Calculated properties

YVO4 (I41/amd) | HSE06 hybrid DFT | formation energy -3.15 eV per atom